Simulation summary

[SevenNet-l3i5 (machine-learned potential)] Ta₅CrN₆ (P3̄1m, No. 162): enthalpy of formation = -0.80 eV/atom
[rev-vdW-DF2] Sn₃Mo₃C₄Ge₂ (P3m1, No. 156): enthalpy of formation = 0.56 eV/atom
[PBE+D3(BJ)] SnZnO2 (P21/m): enthalpy of formation = -1.24 eV/atom
[DFT (PBEsol)] Ga₂AlAs₃ (I4̄m2, No. 119): enthalpy of formation = -0.35 eV/atom